At the transition-state theory on r²SCAN+rVV10 (no better than guessing on published processes) level, the initial uptake of RuO4 after the inhibitor 1,2,4-triazole (100 Pa; a layer with a one-molecule gap in each cell wherever it stays) on bare Cu(111) versus methylated amorphous SiO2 (a model of SiOCH), with 2.8 Si-CH3 and 1.4 OH per nm² (precursor at 10 Pa) (remark: this method missed its lab check on sticking probabilities; first steps on ideal surfaces, not a film's selectivity; one patch of a glass that a learned potential made; the slab may have a lower form; this approach missed its lab check on selectivity; uptake on Cu(111) may be too high; uptake on SiOCH may be too low) shows a log10(R_Cu(111)/R_SiOCH) for uptake at 150 °C of 13.2, a log10(R_Cu(111)/R_SiOCH) for uptake at 250 °C of 11.5 and a log10(R_Cu(111)/R_SiOCH) for uptake at 350 °C of 10.2.